DFT results

- ScAl (space group Pm-3m, cubic): r²SCAN bulk electronic density of states at EF 0.358 states/(eV atom)